When TiNiSi-type CoMnSi is calculated with GAM, the magnetic moment is 1.29 μB/atom.
We ran SevenNet-0+D3(BJ) (machine-learned potential) on substitutional germanium on the boron site (Ge_B) (site 5 of 5) in magnesium heptaboride (space group Imma) (1 in 56) and found that its substitution energy is 2.00 eV.
We ran optB88-vdW on a 2D form of HfSn2SiO6 (space group R3) (4 layers) (remark: doubtful) and found that its ionization potential is 4.50 eV.
We ran SCAN on neutral gold on the magnesium site (Au_Mg) in magnesium gold nitride Mg3AuN (space group Pm-3m) (40-atom cell, from the pure elements) (remark: doubtful: it includes the strain energy of another functional's geometry) and found that its formation energy is 1.65 eV.